Computed values

cubic AuPd2 [No. 225]
functional: HSE12
average volume per atom: 19.4 Å^3/atom

ReGe [P213], on the lattice of ReSi
functional: HSEsol
calculated E_g: 0.00 eV

tetragonal F2Mn2OSr2Te2 [No. 139], -0.5% [110] uniaxial strain
functional: HSE06
a-axis lattice constant: 4.220 Å
c: 20.61 Å
crystal density: 5.379 g/cc
nearest-neighbor distance averaged over all atoms: 2.482 Å
shortest bond length from O to its first coordination sphere: 2.110 Å
d_max from O to its first coordination shell: 2.110 Å

Sr2Ta2O7 [Cmcm], +3.38% shear strain between [100] and [001]
functional: r²SCAN
remark: without LO-TO splitting
ω_max(Γ): 878 cm⁻¹

rhombohedral potassium hexafluorotantalate [No. 148]
functional: r²SCAN
enthalpy of formation: -3.50 eV per atom

Hf2Ti2N3 [I4/mmm]
functional: r²SCAN+rVV10
electronic density of states near the Fermi level (within about 0.2 eV): 0.546 states/eV per atom

tetragonal As4W3 [No. 139]
functional: TM
average volume per atom: 15.7 Å^3/atom

tetragonal CoGeHf [No. 129]
functional: PBEsol
electronic density of states near the Fermi level (within about 0.2 eV): 0.792 states/eV per atom
modulus of rigidity (Hill average): 93.23 GPa
Young's modulus E in the Hill approximation: 237.3 GPa
single-crystal elastic constant C11: 255.8 GPa
single-crystal elastic constant C12: 139.1 GPa
single-crystal elastic constant C13: 111.1 GPa

TaNi [P4/mmm], on the lattice of TaPt
functional: r²SCAN
nearest-neighbor distance averaged over all atoms: 2.803 Å
⟨d_NN⟩ (Ni site, 12-fold coordination): 2.836 Å

Cd2ZnSeTe2 [I-4m2]
functional: LDA
average volume per atom: 28.9 Å^3/atom

monoclinic PtS4Se2V2 [No. 12]
functional: HSE06+D3(BJ)
average volume per atom: 17.5 Å^3/atom

cubic Li2YZr [No. 225]
functional: SevenNet-l3i5 (machine-learned potential)
longitudinal acoustic velocity (polycrystalline average): 4.374 km s⁻¹
transverse wave speed c_T in a polycrystalline solid: 2.432 km s⁻¹
Debye characteristic temperature from elastic data: 286.0 K